Calculations on the aqueous cleavage of the Ge-O bond of GeH(SiH3)2-OH (a cluster model of SiGe) by H3PO4 (3 further explicit waters, etchant at 1 mol/L, associative path) with ωB97M-V/SMD//B3LYP-D4 (remark: this method missed its lab check; no saddle was found, so a constrained structure stands in for it) yield a ΔG‡(TS2) with respect to the separated reactants for Ge–O bond scission at 25 °C of 7.6 kJ/mol.
With r2SCAN-D4/SMD//B3LYP-D4, we obtain for the aqueous cleavage of the B-O bond of B(OH)2-OSi(OH)3 (a cluster model of borosilicate glass) by HF (2 further explicit waters, etchant at 1 mol/L, associative path) (remark: this method missed its lab check; in ωB97M-V/SMD it lies below a neighboring minimum, so is no barrier from that side) a relative free energy of the second transition structure (H transfer) at 25 °C, with the sum of the isolated reactants set to zero of 24.3 kJ/mol.
With ωB97M-V/SMD//B3LYP-D4, we obtain for the aqueous cleavage of the Si-O bond of Si(OSiH3)F2-OSiH3 (a cluster model of SiO2) by H3PO4 (4 further explicit waters, etchant at 1 mol/L, associative path) (remark: this method missed its lab check; in ωB97M-V/SMD it lies below a neighboring minimum, so is no barrier from that side) a relative free energy of the second transition structure (H transfer) at 25 °C, with the sum of the isolated reactants set to zero of 47.1 kJ/mol.
Calculations on Hf–O bond cleavage in Hf(OH)F2-OHf(OH)3 (a cluster model of HfO2) by H3PO4 in aqueous solution (3 further explicit waters, etchant at 1 mol/L, a path on which the metal first binds the new group) with r2SCAN-D4/SMD//B3LYP-D4 (remark: this method missed its lab check; in ωB97M-V/SMD it lies below a neighboring minimum, so is no barrier from that side; includes the metal's uptake of water; the metal may hold too few waters; forms with a further bridge, which can be much lower, were left out) yield a relative free energy of the second transition structure (H transfer) at 25 °C, with the sum of the isolated reactants set to zero of -132.8 kJ/mol.
With ωB97M-V/SMD//B3LYP-D4, we obtain for the ring opening of Si(OH)2O(SiH2O), a cluster model of strained SiO2, by H2F3⁻ in aqueous solution at the Si–O bond of Si(OH)2-O (3 further explicit waters, etchant at 1 mol/L, associative path) (remark: this method missed its lab check; in ωB97M-V/SMD it lies below a neighboring minimum, so is no barrier from that side) a free-energy change from the separated reactants to the second transition state (Si–O bond scission accompanied by hydrogen transfer) at 25 °C of -29.9 kJ/mol.
Calculations on the SiH3-SiH3 + NH3 reaction in water (Si–Si cleavage, cluster model of Si) (3 further explicit waters, etchant at 1 mol/L, direct path with no adduct) with ωB97M-V/SMD//B3LYP-D4 (remark: this method missed its lab check; no saddle was found, so a constrained structure stands in for it) yield a G(TS2) − ΣG(isolated reactants) for the Si–O bond-forming step at 25 °C of 138.8 kJ/mol.
With r2SCAN-D4/SMD//B3LYP-D4, we obtain for Si–Si bond rupture in aqueous medium with HF2⁻ as the etching species (silicon represented by the cluster SiH2(SiH3)–SiH3) (6 further explicit waters, etchant at 1 mol/L, associative path) (remark: this method missed its lab check; no saddle was found, so a constrained structure stands in for it) a ΔG(TS2) vs. separated reactants (Si-Si breaks, H transfer, 25 °C) of 117.3 kJ/mol and a third transition-state free energy at 25 °C for silicon–fluorine bond formation with hydrogen transfer, referenced to infinitely separated reactants of 119.6 kJ/mol.
Calculations on HF2⁻-mediated Si–N bond breaking with NH4⁺ participation in the SiCN model compound Si(CH3)2(NH2)-NHSiH3 in water (3 further explicit waters, etchant at 1 mol/L, its parts already together, associative path) with ωB97M-V/C-PCM//B3LYP-D4 (remark: this method missed its lab check; in ωB97M-V/SMD it lies below a neighboring minimum, so is no barrier from that side) yield a relative free energy of the second transition structure (H transfer) at 25 °C, with the sum of the isolated reactants set to zero of 25.3 kJ/mol.
With r2SCAN-D4/SMD//B3LYP-D4, we obtain for the aqueous cleavage of the Si-O bond of Si(OH)3-OC2H5 (a cluster model of deposited SiO2) by water (3 further explicit waters, in pure water, associative path) (remark: this method missed its lab check; in ωB97M-V/SMD it lies below a neighboring minimum, so is no barrier from that side) a TS2 free energy vs. free reactants (2 H transfers, 25 °C) of 72.4 kJ/mol, a ΔG(TS3, 2 H transfers) vs. separated reactants at 25 °C of 73.1 kJ/mol and a Gibbs free energy of the fourth transition state (Si-O bond cleavage) relative to the separated reactants at 25 °C of 51.5 kJ/mol.
With ωB97M-V/SMD//B3LYP-D4, we obtain for the InCl2(H2O)-PH2 + H2O2 reaction in water (In–P bond oxidation, cluster model of InP) (3 further explicit waters, etchant at 1 mol/L, multistep oxidation) (remark: this method missed its lab check; includes the metal's uptake of water; the metal may hold too few waters) a G_rel of the second TS (H transfer and In–O bond formation, 25 °C, zero at the isolated reactants) of 72.2 kJ/mol.
Calculations on the GaCl2(H2O)-AsH2 + Br2 reaction in water (Ga–As bond oxidation, cluster model of GaAs) (3 further explicit waters, etchant at 1 mol/L, multistep oxidation) with ωB97M-V/C-PCM//B3LYP-D4 (remark: this method missed its lab check; in ωB97M-V/SMD it lies below a neighboring minimum, so is no barrier from that side; includes the metal's uptake of water; the metal may hold too few waters) yield a ΔG‡(TS2) with respect to the separated reactants for Ga–As bond scission at 25 °C of -157.9 kJ/mol.
With LC-ωPBE-D3(BJ)/SMD//B3LYP-D4, we obtain for the aqueous cleavage of the Si-As bond of SiH2(OH)-AsH2 (a cluster model of arsenic-doped silicon) by OH⁻ with N(CH3)4⁺ (3 further explicit waters, etchant at 1 mol/L, its parts already together, associative path) (remark: this method missed its lab check; in ωB97M-V/SMD it lies below a neighboring minimum, so is no barrier from that side) a ΔG‡(TS2) with respect to the separated reactants for Si–As bond scission at 25 °C of -5.2 kJ/mol.
With r2SCAN-D4/SMD//B3LYP-D4, we obtain for Ge-O bond rupture in the SiGe-oxide model cluster Ge(OH)F2-OSiH3 by the F⁻ anion in aqueous media (3 further explicit waters, etchant at 1 mol/L, associative path) (remark: this method missed its lab check; in ωB97M-V/SMD it lies below a neighboring minimum, so is no barrier from that side) a relative free energy of the second transition structure (H transfer) at 25 °C, with the sum of the isolated reactants set to zero of -26.2 kJ/mol and a free energy of the H-transfer transition state TS4 relative to the isolated reactants at 25 °C of -27.8 kJ/mol.
Calculations on the aqueous oxidation of the Si-P bond of SiH2(OH)-PH2 (a cluster model of phosphorus-doped silicon) by H2SO5 (3 further explicit waters, etchant at 1 mol/L, its parts already together, multistep oxidation) with PBE0-D3(BJ)/SMD//B3LYP-D4 (remark: this method missed its lab check; in ωB97M-V/SMD it lies below a neighboring minimum, so is no barrier from that side) yield a TS2 free energy vs. free reactants (2 H transfers, 25 °C) of -327.3 kJ/mol and a Gibbs free energy of the fourth transition state (Si-P bond cleavage) relative to the separated reactants at 25 °C of -334.6 kJ/mol.
With PBE0-D3(BJ)/SMD//B3LYP-D4, we obtain for the aqueous cleavage of the Si-Br bond of SiH3-Br by HF (3 further explicit waters, etchant at 1 mol/L, associative path) (remark: this method missed its lab check; no saddle was found, so a constrained structure stands in for it) a ΔG‡(TS2) with respect to the separated reactants for Si–Br bond scission at 25 °C of -2.0 kJ/mol.
With ωB97M-V/C-PCM//B3LYP-D4, we obtain for the aqueous cleavage of the Si-O bond of Si(CH3)2(OH)-OH (a cluster model of a low-k organosilicate) by water (3 further explicit waters, in pure water, associative path) (remark: this method missed its lab check; in ωB97M-V/SMD it lies below a neighboring minimum, so is no barrier from that side) a relative free energy of the second transition structure (H transfer) at 25 °C, with the sum of the isolated reactants set to zero of 126.7 kJ/mol and a Gibbs free energy of TS3 (H transfer) relative to the separated reactants at 25 °C of 131.0 kJ/mol.